Simulation summary

[r2SCAN] FeGa3Sr (Pm-3m): N(EF) = 0.45 per eV per atom
[r2SCAN] AgCaInY (F-43m): N(EF) = 0.57 per eV per atom
[r2SCAN] Pd2RuSc3 (P4/mmm): N(EF) = 0.53 per eV per atom
[r2SCAN] MgRhCuGa (Pmmm): N(EF) = 0.45 per eV per atom
[r2SCAN] Ir2Pt3V3 (Immm): N(EF) = 0.63 per eV per atom
[r2SCAN] Ga4Ni3Pt (R3): N(EF) = 0.29 per eV per atom
[r2SCAN] Nb8RhSi2Sb4 (I-42m): N(EF) = 0.52 per eV per atom
[r2SCAN+rVV10] Sr2CoIr (R3m): N(EF) = 0.60 per eV per atom
[r2SCAN] Y4FeAl (C2/m): N(EF) = 0.69 per eV per atom
[r2SCAN] As2Ca2Rh5Zn (P4/mbm): N(EF) = 0.26 per eV per atom
[r2SCAN] CaCuGe2Ni (I-4m2): N(EF) = 0.49 per eV per atom
[r2SCAN] BaCoGe (C2/m): N(EF) = 0.35 per eV per atom